Computed values

* InGaO3 (R3c), +5.4% shear strain between [1-100] and [11-20]: PBE0@PBE theoretical bandgap 3.95 eV [measured: unstrained InGaO3 (β-Ga2O3 type, C2/m): band gap 3.3 eV (approximate)]
* CuMo (P4/mmm): DFT (PBE) theoretical bandgap 0.00 eV
* Mo2NbSi6 (C2/m): DFT (PBE) theoretical bandgap 0.00 eV
* Lu2AlGaO6 (Cm): DFT (PBEsol) (remark: doubtful) theoretical bandgap 1.83 eV
* Sc4InN5 (Immm), -1.5% biaxial strain in the (001) plane: DFT (PBEsol) theoretical bandgap 0.40 eV
* Sn2CSiO8 (Cmmm): PBE0 (remark: doubtful: the step to a band edge, which was taken from another method's bands, may not hold here) theoretical bandgap 2.45 eV
* LuScF6 (P2/m): DFT (PBEsol) theoretical bandgap 5.01 eV
* Ni2KPBr (I4mm), under an applied pressure of 4 GPa: DFT (PBE) theoretical bandgap 0.00 eV
* AlGa4BiN6 (P3m1): DFT (PBE) theoretical bandgap 0.00 eV
* GaIn3Te2Se2 (F222), -1% uniaxial deformation along [001]: DFT (r2SCAN) theoretical bandgap 0.22 eV
* orthorhombic PVO4 (Cmcm), nonmagnetic calculation: LAK theoretical bandgap 0.00 eV
* B19 AuTi: DFT (PBEsol) theoretical bandgap 0.00 eV